At the DFT-PBE level, TaNbN2 (space group Pmm2) (+2% biaxial strain in the (010) plane) shows a calculated band gap of 0.00 eV.

According to DFT (LDA), Hf3Cu4Ge2 (space group P-62m, no. 189) (under uniaxial strain of +3.6% in the [11-20] direction, other dimensions fixed) has a calculated band gap of 0.00 eV.

At the DFT-PBEsol level, CaCu5-type LaCo5 (-1% strain applied along the [1-100] axis) shows a calculated band gap of 0.00 eV.

At the DFT-PBE level, WMo7Ir5Pt3 (space group Pm, no. 6) (under uniaxial strain of +2% in the [001] direction, other dimensions fixed) shows a calculated band gap of 0.00 eV.

At the HSEsol level, a sheet of In2S3 (on the lattice of Sb2S3) shows a calculated band gap of 2.58 eV.

According to PBE0, ordered W0.75Mo0.25Se2 (space group Pmm2, no. 25) (6 GPa) has a calculated band gap of 1.64 eV.

At the DFT (LDA) level, ordered W0.25Mo0.75S2 (space group Pmm2, no. 25) (+2% (010) biaxial strain) shows a calculated band gap of 0.54 eV.

At the PBE+D3(BJ) level, ZnGaAlO4 (space group Imma, no. 74) (-1.2% (001) biaxial strain) shows a calculated band gap of 3.27 eV.